Computed values

tausonite (SrTiO$_{3}$), -4.5% uniaxial strain parallel to [111] | PBEsol | energy difference ΔE with respect to the unstrained lattice 22.70 meV per atom | longitudinal stress in uniaxial tension (+) or compression (−) -13.69 GPa
rhombohedral tin hafnium oxide Sn$_{3}$HfO$_{8}$ in R$\bar{3}$, no. 148 | PBEsol | frequency of the lowest Γ-point optical mode (negative values denote imaginary frequencies) -107.1 1/cm
tetragonal titanium vanadium carbide TiVC$_{2}$ in P4/mmm, no. 123 | PET-OMat-S (machine-learned potential) | bulk modulus 280 GPa
Lu3Sc5S in P-62m | PBE | density of states within about 0.2 eV of the Fermi energy 1.273 states/eV per atom
Cd2HfPbO6 in I4/m | PBE (remark: doubtful) | harmonic average of the effective mass of holes over crystal directions 3.044 m0
orthorhombic palladium nickel germanide PdNiGe$_{2}$ in Pmc2$_{1}$, no. 26, biaxially strained by -4.5% in the (001) plane, cell otherwise fixed | PBEsol | density of states within about 0.2 eV of the Fermi energy 0.269 states/eV per atom | energy difference ΔE with respect to the unstrained lattice 67.47 meV per atom | mean in-plane stress σ$_{∥}$ (positive = tensile) -18.40 GPa
low quartz (SiO$_{2}$), +3% uniaxial strain parallel to [0001] | PW91 (remark: doubtful) | harmonic average of the effective mass of holes over crystal directions 3.243 m0
orthorhombic Ru$_{2}$MnPt$_{3}$Ni$_{2}$ intermetallic in Cmmm, no. 65 | PBEsol | total magnetic moment per atom 0.32 μB per atom